Simulation summary

- rutile-type TiO$_2$ with 2 Ce substituted for Ti per 8 formula units, one quasi-random cell, stress-free, space group P1, the ideal rutile cell's axes a ≤ b, single domain at 0 K and fixed strain: DFT (LDA) (remark: the same calculation in r2SCAN+rVV10 missed its lab check; the rutile cell is partly reconstructed; the cell is polar, so this may be a frozen ferroelectric's response; undoped rutile TiO2 comes out much too soft) smallest principal value of the zero-frequency dielectric tensor 53.5, principal static dielectric constant ε$_2$ (ε$_1$ ≤ ε$_2$ ≤ ε$_3$) 59.8, highest principal value of the static permittivity tensor 70.0
- a (110) superlattice of rutile TiO2 and ZrO2, 1 and 1 cation planes in turn, stress-free, space group Pc, the ideal rutile cell's axes a ≤ b, single domain at 0 K and fixed strain: DFT-PBEsol (remark: the same calculation in r2SCAN+rVV10 missed its lab check; the cell is polar, so this may be a frozen ferroelectric's response; undoped rutile TiO2 comes out much too soft) smallest principal value of the zero-frequency dielectric tensor 32.4, principal static dielectric constant ε$_2$ (ε$_1$ ≤ ε$_2$ ≤ ε$_3$) 54.0, highest principal value of the static permittivity tensor 98.7
- TiO$_2$ in the rutile structure with Be on 1 of the Ti sites and 1 O site left vacant in 8 formula units, lowest arrangement found, stress-free, space group P1, the ideal rutile cell's axes a ≤ b, single domain at 0 K and fixed strain: DFT-PBEsol (remark: the same calculation in r2SCAN+rVV10 missed its lab check; the cell is polar, so this may be a frozen ferroelectric's response; undoped rutile TiO2 comes out much too soft) smallest principal value of the zero-frequency dielectric tensor 41.8, principal static dielectric constant ε$_2$ (ε$_1$ ≤ ε$_2$ ≤ ε$_3$) 55.6, highest principal value of the static permittivity tensor 64.0
- rutile phase of TiO$_2$, (101) film strained 25% of the way to the lattice of WO2, space group P1, the ideal rutile cell's axes, single domain at 0 K and fixed strain: r²SCAN+rVV10 with PBEsol's Born charges and ε∞ (remark: this method missed its lab check; its symmetry isn't settled; undoped rutile TiO2 comes out much too soft) smallest principal value of the zero-frequency dielectric tensor 199, principal static dielectric constant ε$_2$ (ε$_1$ ≤ ε$_2$ ≤ ε$_3$) 259, highest principal value of the static permittivity tensor 499
- perovskite polymorph of CaTiO$_3$, (001) film clamped to the lattice of SrVO3, space group P21/m, pseudocubic axes a ≤ b, single domain at 0 K and fixed strain: r²SCAN+rVV10 with PBEsol's Born charges and ε∞ (remark: this method missed its lab check; functionals disagree over twofold along one direction; r2SCAN+rVV10 overestimates undoped CaTiO3's permittivity) smallest principal value of the zero-frequency dielectric tensor 367, principal static dielectric constant ε$_2$ (ε$_1$ ≤ ε$_2$ ≤ ε$_3$) 840, highest principal value of the static permittivity tensor 1160
- rutile TiO$_2$/SnO$_2$ (110) superlattice, 2 and 2 cation planes in turn, stress-free, space group P-1, the ideal rutile cell's axes a ≤ b, single domain at 0 K and fixed strain: r²SCAN+rVV10 with PBEsol's Born charges and ε∞ (remark: this method missed its lab check; undoped rutile TiO2 comes out much too soft) smallest principal value of the zero-frequency dielectric tensor 19.6, principal static dielectric constant ε$_2$ (ε$_1$ ≤ ε$_2$ ≤ ε$_3$) 22.7, highest principal value of the static permittivity tensor 106
- anatase TiO2 with 1 Si for Ti in 8 formula units, (001) film at -2% biaxial strain, space group P2, the ideal anatase cell's axes a ≤ b, single domain at 0 K and fixed strain: DFT (LDA) (remark: the same calculation in r2SCAN+rVV10 missed its lab check) smallest principal value of the zero-frequency dielectric tensor 23.3, principal static dielectric constant ε$_2$ (ε$_1$ ≤ ε$_2$ ≤ ε$_3$) 28.3, highest principal value of the static permittivity tensor 29.6
- perovskite polymorph of LaAlO$_3$, (110) film at +2% biaxial strain, space group C2/c, pseudocubic axes a ≤ b, single domain at 0 K and fixed strain: DFT (LDA) (remark: not checked against measurements) smallest principal value of the zero-frequency dielectric tensor 24.4, principal static dielectric constant ε$_2$ (ε$_1$ ≤ ε$_2$ ≤ ε$_3$) 27.6, highest principal value of the static permittivity tensor 31.3
- rutile TiO2, (110) film strained 25% of the way to the lattice of SnO2, space group Imma, the ideal rutile cell's axes a ≤ b, single domain at 0 K and fixed strain: r²SCAN+rVV10 with PBEsol's Born charges and ε∞ (remark: this method missed its lab check; functionals disagree on whether it's polar; its symmetry isn't settled; undoped rutile TiO2 comes out much too soft) smallest principal value of the zero-frequency dielectric tensor 176, principal static dielectric constant ε$_2$ (ε$_1$ ≤ ε$_2$ ≤ ε$_3$) 203, highest principal value of the static permittivity tensor 5040
- strontium- and tantalum-doped TiO$_2$ anatase (1 Sr and 2 Ta in place of titanium in 8 formula units), lowest arrangement found, stress-free, space group P1, the ideal anatase cell's axes a ≤ b, single domain at 0 K and fixed strain: DFT-PBEsol (remark: the same calculation in r2SCAN+rVV10 missed its lab check; the cell is polar, so this may be a frozen ferroelectric's response) smallest principal value of the zero-frequency dielectric tensor 23.4, principal static dielectric constant ε$_2$ (ε$_1$ ≤ ε$_2$ ≤ ε$_3$) 35.6, highest principal value of the static permittivity tensor 65.8
- RP-type layered perovskite Sr$_5$Ti$_4$O$_{13}$, (001) film at +1% biaxial strain, space group Cmc21, the ideal Ruddlesden-Popper cell's axes a ≤ b, single domain at 0 K and fixed strain: DFT-PBEsol (remark: the same calculation in r2SCAN+rVV10 missed its lab check; functionals disagree on how polar it is; the cell is polar, so this may be a frozen ferroelectric's response; its symmetry isn't settled) smallest principal value of the zero-frequency dielectric tensor 44.6, principal static dielectric constant ε$_2$ (ε$_1$ ≤ ε$_2$ ≤ ε$_3$) 136, highest principal value of the static permittivity tensor 212
- rutile TiO$_2$ with 2 Ti replaced by In and 1 by Mo in a supercell of 8 formula units, lowest arrangement found, stress-free, space group Imm2, the ideal rutile cell's axes a ≤ b, single domain at 0 K and fixed strain: r²SCAN+rVV10 with PBEsol's Born charges and ε∞ (remark: this method missed its lab check; the cell is polar, so this may be a frozen ferroelectric's response; undoped rutile TiO2 comes out much too soft) smallest principal value of the zero-frequency dielectric tensor 18.1, principal static dielectric constant ε$_2$ (ε$_1$ ≤ ε$_2$ ≤ ε$_3$) 46.4, highest principal value of the static permittivity tensor 102